First-principles data

Task: estimate the ωB97X-D3(BJ) result for the gas-phase protolysis Ir(acac)(cod) + CH3CH(CH3)OH → Ir(CH3CH(CH3)O)(cod) + Hacac (Hacac: acetylacetone (enol), acac: acetylacetonate, cod: 1,5-cyclooctadiene).
Answer: interatomic distance R(Ir-O) of the newly created bond in the first product 1.98 Å, Mayer bond order of the new Ir-O bond in the first product 0.70, first product's Hirshfeld charge on iridium 0.22 e, H–O internuclear separation for the new bond in the second-listed product 1.01 Å and Mayer bond order of the new H-O bond in the second product 0.86